Calculated properties

r²SCAN+rVV10, against HSE06's band edges run on (As4S5)(S8)3 (P1, No. 1), phosphorus-on-sulfur substitution finished: defect's deepest level, from the nearer band edge = 1.04 eV, defect's donor level, below the conduction-band bottom = 2.40 eV, defect's acceptor level, above the valence-band top = 1.99 eV, defect's classical barrier to capture = 1.30 eV, peak energy of the acceptor's emission = 1.54 eV
r²SCAN+rVV10, against HSE06's band edges run on ordered CsSe0.5S0.5 (P2_1/c, No. 14), hydrogen interstitial finished: defect's deepest level, from the nearer band edge = 1.16 eV, defect's donor level, below the conduction-band bottom = 1.91 eV, defect's acceptor level, above the valence-band top = 1.16 eV
r²SCAN, against HSE06's band edges run on BaCu2O2 (barium copper oxide) (I4_1/amd, No. 141), nitrogen-on-oxygen substitution finished: defect's deepest level, from the nearer band edge = 1.13 eV, dopant acceptor level above the valence-band top = 1.45 eV
r²SCAN+rVV10, against HSE06's band edges run on HfTe8Cl6 (P-1, No. 2), sulfur-on-chlorine substitution finished: defect's deepest level, from the nearer band edge = 0.62 eV, defect's acceptor level, above the valence-band top = 0.62 eV, defect's classical barrier to capture = 0.14 eV, peak energy of the acceptor's emission = 0.44 eV